{"formula": "MgPdCuAl", "sg": "F-43m, no. 216", "xc": "r²SCAN", "mean interband ε2 from 800 to 2500 nm": 7.7}
{"formula": "PuSeBr", "sg": "Pmmn, no. 59", "xc": "r2SCAN+rVV10", "volume [Å³ per atom]": 32.2}